Calculated properties

With RPBE ΔSCF on r2SCAN+rVV10 geometries, we obtain for a Cl atom (in Cl3Si; bonded to Si; accepting 2 H bonds from N; one of 3 alike) of the adsorbed product of the step N-H* + SiCl4 → N-SiCl3* + HCl on fully NH-covered TiN(111), with NH on the N sites that continue the bulk lattice (surface concentration Γ = 1.08 nm⁻²) (remark: not checked against measurements; an idealized termination; the product may have lower forms) a core-level Cl 2p3/2 binding-energy shift (relative to Cl bonded to Si in gaseous SiCl4, after adding the adsorbate-free surface's work function) of -3.81 eV.
With rev-vdW-DF2//r2SCAN+rVV10, we obtain for the reaction LaBr2* + Cl* → La vacancy + LaClBr2(g) at a top La atom (originally bonded to 8 Cl) on LaCl3(10-10) surface (A = 1.96 nm² per surface cell) (remark: not checked against measurements) a desorption energy of the etch product of 4.56 eV.
With LAK on r2SCAN geometries, we obtain for an O atom (bonded to 1 In and 3 Zn; 3.54 Å from the defect) at interstitial H (charge -1; as a hydroxyl; nearest metals In at 2.5 Å, In at 2.6 Å, In at 2.8 Å, In at 2.9 Å and In at 3.3 Å) in amorphous oxide of In and Zn in the atomic ratio 1:2 (remark: such values missed their lab check; a learned potential made the glass; metals trap two of the electrons, and in HSE06 such forms are almost never as stable as charge +1; includes a lasting rearrangement of the glass) a quadrupole coupling C_Q of ¹⁷O of -2.43 MHz.
Calculations on an ordered monolayer of the alcohol C4H10O (R-OH → RO* + H*, R = butyl, H* on a surface anion) on bare rutile SnO2(110) with r2SCAN+rVV10 on rev-vdW-DF2 geometries (remark: not checked against measurements; sensitive to the slab's thickness; a small difference, which magnifies errors) yield a reaction energy per added molecule (on going from 2.33 to 3.11 per nm², negative if favourable) of -1.6 eV.
Calculations on an O atom (neighbours Ga at 1.86 Å (which has 4 O), In at 2.05 Å (4 O), In at 2.37 Å (6 O); 2.42 Å from the defect) at an O vacancy (charge 0; the missing O was bonded to 2 In and 1 Ga; nearest metals In at 1.6 Å, Ga at 1.6 Å, In at 2.3 Å, In at 3.2 Å and Ga at 3.5 Å) in amorphous oxide of In and Ga in the atomic ratio 3:1 with LAK with a full core hole on r2SCAN geometries (remark: such values missed their lab check; a learned potential made the glass) yield a shift of the onset of the O K-edge absorption (relative to the same atom without the defect) of -0.64 eV and a shift of the centroid of the O K-edge absorption (relative to the same atom without the defect) of -0.05 eV.
Calculations on F replacing O next to an O vacancy (F_O–V_O) in hexagonal La2O3 (charge -2, spin 3/2, on the O site with 6 La at a mean 2.73 Å and the O site with 4 La at a mean 2.39 Å, about Cs symmetry, nucleus: F with 6 La at 2.64 to 2.96 Å and 1 O at 2.97 Å, part of the defect, 2.91 Å from the atom with the most spin) with HSE (remark: the ground state is unsure; in a test radical the isotropic part was over 25% off the all-electron value) yield a principal ¹⁹F hyperfine value (smallest in size) of 22.0 MHz, a principal ¹⁹F hyperfine value (middle in size) of 25.0 MHz, a principal ¹⁹F hyperfine value (largest in size) of 34.0 MHz and a core-polarization part of the isotropic ¹⁹F hyperfine coupling of -2.14 MHz.
With DD-PBE0 on HSE06 geometries, we obtain for Ru replacing Zr (Ru_Zr) in monoclinic ZrO2 (charge 0, spin 1, about C1 symmetry, nucleus: Zr with 7 O at 2.05 to 2.26 Å, 3.17 Å from the atom with the most spin) (remark: not checked against measurements) a quadrupole coupling eQVzz/h of ⁹¹Zr of -22.4 MHz.
Calculations on the band of the torsion of OH bonded to Si (mixed with the motion of the slab's own bonds; 3 modes per cell) at the reacting site before the step O-H* + HfCl4 → O-HfCl3* + HCl on 4H-SiC(0001):OH (1 OH per top Si) (A_cell = 1.0 nm²) with GGA-PBEsol (remark: not checked against measurements; an idealized termination; less sure, as it couples to atoms that were held) yield an infrared intensity (per cell, field normal to the surface) of 0.1 km/mol.